r²SCAN predicts that an O atom (bonded to 2 Ga and 1 Zn; 3.06 Å from the defect) at interstitial H (charge -1; as H on metal; nearest metals Zn at 1.7 Å, Zn at 1.7 Å, In at 2.6 Å, Ga at 3.3 Å and Zn at 3.3 Å) in non-crystalline InGaZnO4 (remark: not checked against measurements; a learned potential made the glass; usually not the lowest form at this charge; without the cell's charged background, about 0.2 eV higher per unit of positive charge; with the core hole its sign may differ) has an initial-state oxygen 1s core-electron binding energy minus its mean value in the film without defects of 0.02 eV and an initial-state contribution to the O 1s binding energy shift, referenced to the same atom with no defect present of -0.02 eV.